Simulation summary

With DFT (r2SCAN), we obtain for ScOs2 (space group P63/mmc) a bulk modulus K of 252 GPa.